DFT results

AlAs4GaIn2 (Pmm2), in the In2GaAlSb4 lattice by PET-MAD-S 1.6+D3(BJ) (machine-learned potential) -> arithmetic mean of the Voigt and Reuss shear moduli 27.02 GPa, E<sub>VRH</sub> 57.41 GPa, polycrystalline Poisson's ratio ν (Hill average) 0.062, v<sub>L</sub> (polycrystal) 3.745 km s⁻¹, speed of sound (shear waves, polycrystal) 2.559 km s⁻¹, Debye temperature Θ<sub>D</sub> from the average sound velocity 262.9 K
TaTiC<sub>2</sub> (P4/mmm, tetragonal) by DFT-PBE -> density of electronic states g(E) within roughly 0.2 eV on either side of the Fermi level 0.301 states/eV per atom, average v<sub>F</sub> 6.911 10⁵ m/s, arithmetic mean of the Voigt and Reuss shear moduli 217.0 GPa, E<sub>VRH</sub> 521.2 GPa, elastic stiffness c11 571.0 GPa, elastic stiffness c12 183.2 GPa
CrO (P4<sub>2</sub>/mmc, tetragonal), biaxial ε<sub>∥</sub> = -0.8%, (001) plane by DFT-r2SCAN (remark: doubtful) -> hole effective mass (harmonic mean over directions) 3.675 m₀
SbP4TaO10 (Pc) by MACE-MPA-0 (machine-learned potential) (remark: without LO-TO splitting) -> highest Γ-point phonon frequency 934 cm^-1